First-principles data

Formula, System, Method, Remark, Total electron-impact ionization cross section at 10 eV [Å²], Total electron-impact ionization cross section at 12 eV [Å²], Total electron-impact ionization cross section at 15 eV [Å²], Total electron-impact ionization cross section at 20 eV [Å²], Total electron-impact ionization cross section at 30 eV [Å²], Total electron-impact ionization cross section at 50 eV [Å²]
gaseous V(SiMe3)Cl3, name: trichloro(trimethylsilyl)vanadium, binary-encounter-Bethe (BEB) theory on G0W0 levels//ωB97X-D3(BJ), not checked against measurements, 0.136, 0.637, 3.81, 10.5, 19.2, 25.9
gaseous NiH(dmamp), name: (1-dimethylamino-2-methyl-2-propoxo)hydridonickel, binary-encounter-Bethe (BEB) theory on Hartree-Fock orbitals with an ωB97M-V threshold, not checked against measurements; its ionization threshold is unsure, 0.151, 0.642, 2.13, 6.13, 12.6, 18.8
gaseous MnI(CO)5, name: pentacarbonyliodomanganese, binary-encounter-Bethe (BEB) theory on G0W0 levels//ωB97X-D3(BJ), not checked against measurements, 0.636, 2.03, 3.86, 7.74, 14.9, 21.2
gaseous InBr2, name: indium dibromide, binary-encounter-Bethe (BEB) theory on G0W0 levels//ωB97X-D3(BJ), not checked against measurements, 0.134, 1.06, 3.46, 6.70, 10.3, 12.8
gaseous Mo(CO)5(PF3), name: pentacarbonyl(trifluorophosphine)molybdenum, binary-encounter-Bethe (BEB) theory on G0W0 levels//ωB97X-D3(BJ), not checked against measurements, 0.687, 1.60, 2.98, 7.18, 15.3, 22.9
gaseous WCl5(NEtMe), name: pentachloro(ethylmethylamido)tungsten, binary-encounter-Bethe (BEB) theory on G0W0 levels//ωB97X-D3(BJ), not checked against measurements, 0.00599, 1.09, 5.13, 13.2, 24.0, 32.4